DFT results

Within DFT (r2SCAN), AlRbTe2 (space group C2/c) is found to have a volume of 39.4 Å³/atom.